Simulation summary

Crystal  Space group  Case  Method  Remark  Result  experimental value
In<sub>5</sub>AlP<sub>6</sub>  No. 6  -  HSE06 hybrid DFT  -  volume 25 Å³/atom  -
MgLaNi2Ga2  P-3m1  -  DFT-LDA  -  density of states within about 0.2 eV of the Fermi level 0.605 states/eV per atom  -
HfV<sub>2</sub>WO<sub>10</sub>  No. 75  under 5 GPa pressure  HSE06 hybrid DFT  -  calculated band gap 2.5 eV  -
VW<sub>3</sub>Se<sub>8</sub>  No. 25  -  optPBE-vdW  -  volume 22 Å³/atom  -
AlGaWO<sub>6</sub>  No. 163  -  DFT-LDA  -  calculated band gap 2.3 eV  -
gold(III) fluoride (AuF<sub>3</sub>)  No. 12  using the CuF<sub>3</sub> cell parameters  rev-vdW-DF2  doubtful: the result may have an error that comes from the set-up or the analysis  reflectance at 589 nm 9.734 %; refractive index at 589 nm 1.619; extinction coefficient at 589 nm 0.561  -
tetragonal potassium niobate  -  +2% equibiaxial strain in (110), other strain components zero  HSE06 hybrid DFT  doubtful  mean electron mass 0.44 m_e  -
ScTlTe<sub>2</sub>O<sub>8</sub>  No. 164  -  MACE-MPA-0 (machine-learned potential)  without LO-TO splitting  top optical phonon 844 cm-1  -
BaAl2TiO6  R32  -  GGA-PBEsol  -  calculated smallest direct gap 1.636 eV  -
HfZr<sub>2</sub>C<sub>2</sub>  No. 71  -  r2SCAN meta-GGA  -  elastic Debye temperature 491.6 K  -
HfSiO4  I41/amd  -  r2SCAN meta-GGA  -  calculated band gap 6.0 eV  HfSiO4 (amorphous): band gap = 6.0 eV
HfPt<sub>2</sub>  No. 139  -  DFT-LDA  doubtful: it includes the strain energy of another functional's geometry  energy of formation -1.0 eV/atom  -
Ni<sub>8</sub>CuAu<sub>3</sub>  No. 187  under 3 GPa pressure  GGA-PBEsol  -  lattice constant a 4.151 Å; lattice constant c 9.848 Å; density 12.70 g/cm³; mean distance to the nearest neighbour 2.394 Å; shortest distance from Cu to its first shell of neighbours 2.342 Å; longest distance from Cu to its first shell of neighbours 2.673 Å  -
Sr2La2NiW2O12  R-3m  -  r2SCAN meta-GGA  -  volume 13 Å³/atom  -
Hf2MnPt9  P4/mmm  spins ferromagnetic  AM05  -  net moment 0.4 μB/atom  -
C<sub>7</sub>H<sub>8</sub>N<sub>4</sub>S  No. 4  -  TASK  -  calculated band gap 3.2 eV  -
Mo<sub>2</sub>Rh<sub>3</sub>Co<sub>3</sub>  No. 38  -  GGA-PBEsol  -  net moment 0.2 μB/atom  -
BiSb3Te6  C2  -  GGA-PBEsol  doubtful: the k-mesh, or the interpolation on it, may be too coarse  lattice constant a 7.425 Å; lattice constant b 22.39 Å; lattice constant c 4.433 Å  -
Ca<sub>2</sub>HgO<sub>3</sub>  No. 71  -  MACE-MPA-0 (machine-learned potential)  -  volume 14 Å³/atom  -
BaLaFeRuO<sub>6</sub>  No. 113  -  r2SCAN meta-GGA  -  volume 12 Å³/atom  -
Fe4CoPd3  P4/mmm  -  r2SCAN meta-GGA  -  net moment 1.9 μB/atom  -
Zr3Hf3GeSi2  P-62m  -  r2SCAN meta-GGA  -  volume 19 Å³/atom  -
Ag<sub>2</sub>AsOF<sub>5</sub>  No. 44  -  MS-PBEl  -  median energy of the optical transitions 9.690 eV  -
CuNbO3  C2/m  +1.5% uniaxial strain along [001], other dimensions held  GGA-PBEsol  doubtful  mean electron mass 1.59 m_e  -